{"compound": "Ge₃Si", "space_group": "No. 156", "system": "under biaxial strain of +2.4% in the (0001) plane", "method": "GGA-PBEsol", "mean in-plane stress, positive in tension [GPa]": 3.774}